Simulation summary

Formula, System, Method, Remark, Result
non-crystalline InGaZnO4, "Ga atom (bonded to 4 O; 3.39 Å from the defect) at an O vacancy holding one H (charge -1; as H on metal; the missing O was bonded to 1 Ga and 2 Zn; nearest metals Ga at 1.7 Å, Zn at 1.9 Å, Zn at 2.1 Å, Ga at 3.2 Å and Ga at 3.6 Å)", DFT-r2SCAN, "not checked against measurements; a learned potential made the glass; it may ionize in a larger cell; metals trap two of the electrons, and in HSE06 such forms are almost never as stable as charge +1; without the cell's charged background, about 0.2 eV higher per unit of positive charge; with the core hole its sign may differ", "initial-state ΔBE(Ga 1s) vs. the Ga mean in the defect-free film -0.33 eV; Ga 1s binding energy shift without final-state effects, relative to the same atom in the absence of the defect -0.13 eV"
"free-standing (112)-oriented anatase TiO2 film (I41/amd, 6 cation layers thick)", adsorbate density 3 HF/29 Å² on each face, HSE06 on r²SCAN+rVV10 geometries, not checked against measurements; these methods wrongly put other TiO2 phases below rutile, "E − E(bulk P42/mnm rutile + free HF) at 0 K -376.9 meV per cation; relative energy of the corresponding bulk phase (bulk rutile, P42/mnm, taken as zero) -91.7 meV per cation"
a-In–Ga–Zn–O with cation ratio In:Ga:Zn = 2:2:1, "O atom (bonded to 3 In and 1 Ga; to 2 In and 1 Ga without the defect; 3.78 Å from the defect) at interstitial H (charge -1; as a hydroxyl; nearest metals In at 2.6 Å, In at 2.6 Å, In at 2.7 Å, Ga at 2.8 Å and In at 2.8 Å)", DFT-r2SCAN, "not checked against measurements; a learned potential made the glass; it may ionize in a larger cell; metals trap two of the electrons, and in HSE06 such forms are almost never as stable as charge +1; without the cell's charged background, about 0.2 eV higher per unit of positive charge; with the core hole its sign may differ", "initial-state ΔBE(O 1s) vs. the O mean in the defect-free film 0.21 eV; O 1s binding energy shift without final-state effects, relative to the same atom in the absence of the defect -0.02 eV"
gaseous SeF6, name: selenium hexafluoride, binary-encounter-Bethe (BEB) theory on Hartree-Fock orbitals with an ωB97M-V threshold, not checked against measurements; its ionization threshold is unsure, "k_iz (Maxwellian, T_e = 2 eV) 7e-18 m³/s; k_iz (Maxwellian, T_e = 3 eV) 1.6e-16 m³/s; k_iz (Maxwellian, T_e = 5 eV) 2.4e-15 m³/s; k_iz (Maxwellian, T_e = 10 eV) 2.5e-14 m³/s"
"Ag_Si in NiSi(111) (Ni/Si-terminated, site depth 4.9 Å)", axes chosen so that b < a < c, rev-vdW-DF2, this method missed its lab check on pure metals, "ΔE_sub (Ag from Ag(s), Si to Si(s)) 1.87 eV"
otherwise H-saturated Ge(001)(2×1), "reaction Si3H8(g) → Si2H5* + SiH3* (dissociative adsorption) at the two atoms of one dimer (bare Ge and bare Ge), periodic surface cell, 2.56 nm²", r²SCAN+rVV10, one fragment hasn't reached its own site; other bonds change too, difference in zero-point energy between the product and the separated reactants (product minus reactants) 0.04 eV
interstitial C at the asymmetric 52.2° grain boundary (3 -4 0)/(2 -11 10) (Σ75) in CsCl-type RuAl, "site ranked 89 of 125 from the most stable by a learned potential, 0.75 solute atoms per nm²", RPBE, not checked against measurements, energy of segregation from the most favourable site in bulk RuAl (negative if exothermic) 0.47 eV
gas-phase reaction Al(CH3)ClI → Al(CH3)Cl + I, -, a collision-limit estimate on PBE0-D3(BJ) with Lindemann falloff, not checked against measurements, log10 of the upper limit to the rate constant in s⁻¹ at 300 °C in 100 Pa of N2 -14.8